Within r2SCAN+rVV10, Gd/Nb co-doped tetragonal HfO2 (P42/nmc) with 6.25% Gd and 6.25% Nb on the cation sites (relaxed lattice parameters and positions (zero stress), one Hf28Gd2Nb2O64 SQS, no configurational averaging) (remark: the tetragonal cell is distorted, and is tetragonal only on average) is found to have a volumetric mass density of 10.111 g cm⁻³ and an effective frequency of the polar lattice vibrations of 211 cm-1. Within r2SCAN+rVV10, monoclinic (P21/c) ZrO2 (clamped to the polar phase's (101) plane at +3% biaxial strain, in its own lowest orientation) is found to have a volumetric mass density of 6.087 g cm⁻³ and an effective frequency of the polar lattice vibrations of 354 cm-1.